Calculated properties

At the revPBE level, V2S5 [Pmmn] (at 1.5 GPa) (remark: doubtful: it includes the strain energy of another functional's geometry) shows a relative enthalpy ΔH vs. the Cmmm polymorph of -107.7 meV/atom.
According to GGA-PBEsol, tetragonal InNbO4 (indium orthoniobate) [#119] (P = 15 GPa) has a relative enthalpy ΔH vs. the Cmmm polymorph of 160.1 meV/atom.